Simulation summary

1. BaAcO2I in I4mm: GGA-PBEsol average volume per atom 26 Å³/atom
2. LaYAl2 in P4/mmm: HISS density of states N(E) averaged over approximately E_F ± 0.4 eV 0.336 states/eV per atom
3. K2LiBO3 in C2, point defect Hg_B, 1 in 4: r2SCAN meta-GGA total spin magnetic moment of the cell 1 μ_B, maximum site-projected spin moment 0.623 μ_B
4. SrCaAgBi in F-43m, point defect Sn_Bi, 1 in 8: HSE06 hybrid DFT (remark: doubtful) theoretical widest gap in the density of states around E_F 0.280 eV, theoretical gap between the highest occupied and lowest unoccupied levels 0.000 eV
5. anticotunnite Li2O(010) surface, 7.7 Å film: PET-OMAD-S (machine-learned potential) surface energy σ 0.8 J/m^2
6. SrRuNiO6(11-20) surface in P312, 10.0 Å film: TASK magnetic moment per atom 0.2 μB/atom
7. ZrSnPtS6 in Cm, sheet, 1 layer: HSE03 theoretical band gap 1.9 eV
8. Sr2CuOsO6(100) surface in I4/m, 10.7 Å film: r2SCAN meta-GGA IP 4.8 eV
9. La8SiGe5 in I-4, point defect H_i^0, 28-atom cell, from the pure elements: DFT-LDA (remark: doubtful: it includes the strain energy of another functional's geometry) energy of formation -0.5 eV
10. Ir2Cu3(10-11) surface in R-3m, 4.6 Å film: r2SCAN meta-GGA surface energy σ 2.3 J/m^2
11. ZrPd5In4 in P4/mmm, (101) surface, 6.5 Å film: GGA-PBEsol surface energy σ 1.5 J/m^2
12. TiNb2Mo3 in P4/mmm: HSE06 hybrid DFT (remark: doubtful: it includes the strain energy of another functional's geometry) ΔH_f -0.1 eV per atom